Computed values

formula; case; method; remark; result
amorphous In-Ga oxide (In:Ga = 1:2); O atom (bonded to 1 In and 2 Ga at 1.83 to 2.09 Å), defect-free, quenched sample 4; r2SCAN meta-GGA; "such values missed their lab check; a learned potential made the glass"; "quadrupole coupling C_Q of ¹⁷O 4.85 MHz; field-gradient asymmetry η 0.22"
In-Ga-O in the amorphous phase (In:Ga at. ratio 1:5); "O atom (bonded to 2 Ga; 1.54 Å from the defect) at interstitial H (charge +1; as a hydroxyl; nearest metals Ga at 2.4 Å, Ga at 2.5 Å, In at 2.5 Å, Ga at 2.7 Å and Ga at 3.3 Å)"; HSE06 on r2SCAN geometries; "such values missed their lab check; a learned potential made the glass"; quadrupole coupling C_Q of ¹⁷O -5.19 MHz